C (space group Fd-3m, cubic), interstitial H (H_i), charge +1, C1 but nearly C2 symmetry, local vibrational mode: the highest of 2, an asymmetric C-H-C stretch by DFT (r2SCAN) => fraction of the mode's kinetic energy localized on the defect's H atom 0.97, angle of the mode eigenvector to a ⟨111⟩ axis at the defect's hydrogen atom 1 °